First-principles data

We ran r²SCAN on W7N8 (Cmmm, No. 65) and found that its crystal density is 13.48 g/cm3, its formation energy with respect to competing phases is 113 meV atom⁻¹, its cohesive energy Ec is 6.67 eV atom⁻¹ and its density of states at the Fermi energy is 0.20 per eV per atom.